Computed values

Within GGA-PBE, Al2GaInNi4 (space group Pmmm) (remark: without LO-TO splitting) is found to have a highest optical phonon frequency at Γ of 334 cm-1.